Calculated properties

When MoNb2V(110) surface (space group F-43m) (6.7 Å thick film) is calculated with HSEsol (remark: doubtful: it includes the strain energy of another functional's geometry), the E_surf is 2.81 J m⁻².
We ran MACE-MPA-0 (machine-learned potential) on GeSb2Se2Te2(10-11) surface (space group R-3m) (7.1 Å thick film) and found that its E_surf is 0.11 J m⁻².
When PdZn3(111) surface (space group Pm-3m) (6.6 Å thick film) is calculated with r²SCAN+rVV10 (remark: doubtful: it includes the strain energy of another functional's geometry), the E_surf is 1.29 J m⁻².
We ran MACE-MPA-0 (machine-learned potential) on Cr3N2(0001) surface (space group R-3c) (7.1 Å thick film) and found that its E_surf is 2.06 J m⁻².
We ran LDA on Al2AsSb(010) surface (space group R-3m) (9.5 Å thick film) (remark: doubtful: it includes the strain energy of another functional's geometry) and found that its E_surf is 0.83 J m⁻².
When Al5AsPSb3(010) surface (space group Imm2) (6.3 Å thick film) is calculated with HSE12 (remark: doubtful: it includes the strain energy of another functional's geometry), the E_surf is 0.75 J m⁻².
We ran SevenNet-0+D3(BJ) (machine-learned potential) on chalcopyrite CuGaSe2(110) surface (5.9 Å thick film) and found that its E_surf is 0.56 J m⁻².
We ran HISS on BRh2Zn(110) surface (space group Cmcm) (13.9 Å thick film) (remark: doubtful: it includes the strain energy of another functional's geometry) and found that its E_surf is 2.07 J m⁻².
We ran HSE06 on Co2GaGe2(0001) surface (space group P-3m1) (14.1 Å thick film) (remark: doubtful: it includes the strain energy of another functional's geometry) and found that its E_surf is 1.34 J m⁻².
We ran r²SCAN+SOC on AlBa2Pt2(11-20) surface (space group R-3m) (6.5 Å thick film) (remark: doubtful: it includes the strain energy of another functional's geometry) and found that its E_surf is 0.64 J m⁻².
We ran PBEsol on FeLa2RuSi4(010) surface (space group Amm2) (8.4 Å thick film) and found that its E_surf is 1.80 J m⁻².
When MoTa(110) surface (space group I4/mmm) (4.8 Å thick film) is calculated with PBEsol, the E_surf is 3.39 J m⁻².
We ran PET-OMAD-S (machine-learned potential) on the (101) surface of SrMg4 (space group I4/m) (12.8 Å film) and found that its E_surf is 0.74 J m⁻².
We ran PBEsol on CrPd8(100) surface (space group I4/mmm) (8.2 Å thick film) (remark: not the ground state) and found that its E_surf is 2.07 J m⁻².
When BiC4Y8(110) surface (space group C2/m) (6.9 Å thick film) is calculated with PBEsol, the E_surf is 1.32 J m⁻².
When Au3Pt(110) surface (space group P4/mmm) (4.1 Å thick film) is calculated with EAM (force field), the E_surf is 0.67 J m⁻².
We ran PBEsol on CV3(010) surface (space group Pnma) (16.4 Å thick film) and found that its E_surf is 3.46 J m⁻².
When InLaO(100) surface (space group P4/nmm) (6.1 Å thick film) is calculated with r²SCAN+D4, the E_surf is 0.84 J m⁻².
We ran SOGGA on Al3InN2P2(11-20) surface (space group P3m1) (8.8 Å thick film) (remark: doubtful: it includes the strain energy of another functional's geometry) and found that its E_surf is 0.17 J m⁻².
When AlNTi(100) surface (space group I-4m2) (4.2 Å thick film) is calculated with HSE06 (remark: doubtful: it includes the strain energy of another functional's geometry), the E_surf is 1.19 J m⁻².
We ran r2SCAN on the (001) surface of Cs2PdH2 (space group Pnnm) (10.8 Å film) and found that its E_surf is 0.19 J m⁻².
When CuHgInTe3(010) surface (space group Cm) (4.4 Å thick film) is calculated with r²SCAN+D3(BJ)-ATM+SOC (remark: doubtful: it includes the strain energy of another functional's geometry), the E_surf is 0.32 J m⁻².
When Al2AsGa2P3(11-20) surface (space group P3m1) (3.9 Å thick film) is calculated with PET-OMAD-S (machine-learned potential), the E_surf is 0.71 J m⁻².
When the (100) surface of Cs2PdHgCl6 (space group I4/mmm) (14.8 Å film) is calculated with PBEsol, the E_surf is 0.17 J m⁻².
When the (10-10) surface of Sr5Mg (space group P-62m) (18.2 Å film) is calculated with TM (remark: doubtful: it includes the strain energy of another functional's geometry), the E_surf is 0.50 J m⁻².
When Ni4Ru(001) surface (space group Immm) (12.4 Å thick film) is calculated with PBEsol, the E_surf is 2.55 J m⁻².
When Ag3Au4La2(001) surface (space group Fmmm) (14.5 Å thick film) is calculated with r²SCAN+SOC (remark: doubtful: it includes the strain energy of another functional's geometry), the E_surf is 0.89 J m⁻².
When BiFO3S(001) surface (space group P21/m) (12.9 Å thick film) is calculated with PBEsol, the E_surf is 0.34 J m⁻².
We ran AM05 on As2AuCs5(11-20) surface (space group R-3m) (15.3 Å thick film) (remark: doubtful: it includes the strain energy of another functional's geometry) and found that its E_surf is 0.29 J m⁻².
We ran LDA on Ca4PdPt2(0001) surface (space group R-3m) (7.9 Å thick film) (remark: doubtful: it includes the strain energy of another functional's geometry) and found that its E_surf is 0.67 J m⁻².
When CeI4Sr(100) surface (space group C2/c) (8.3 Å thick film) is calculated with LDA (remark: doubtful: it includes the strain energy of another functional's geometry), the E_surf is 0.39 J m⁻².
We ran HSE06 on BaO2Zn(100) surface (space group Pna21) (6.3 Å thick film) and found that its E_surf is 0.41 J m⁻².